| Formula | Symmetry | Case | Method | Calculated energy gap [eV] | measured |
|---|---|---|---|---|---|
| rock-salt YSe | Fm-3m | (001) surface, 17.1 Å film | GGA-PBEsol | 0.00 | bulk YSe (Fm-3m): band gap = 0 eV (a metal, no gap) |
| (1 0 0) GeSiN2O surface | #4 | 4.8-Å-thick slab | PBE0@PBE | 4.86 | - |